[r²SCAN+rVV10] Cu8Si (Cmcm): V/N = 11.4 A^3/atom
[r²SCAN+rVV10] Ga2SiSe (I-42d): V/N = 22.9 A^3/atom
[r²SCANh] Sn4HgS8 (R-3m): V/N = 24.7 A^3/atom
[r²SCAN+rVV10] MoPb31Se32 (I4/mmm): V/N = 28.7 A^3/atom